Computed values

Sr5NiPd2Zn2 [Cmcm], (010) surface, no spin | r2SCAN meta-GGA | E<sub>vac</sub> − E<sub>F</sub>: 2.21 eV
Ag<sub>2</sub>SbTb<sub>5</sub> [Fmmm, #69], (151) slab | r²SCAN+rVV10 | E<sub>vac</sub> − E<sub>F</sub>: 3.34 eV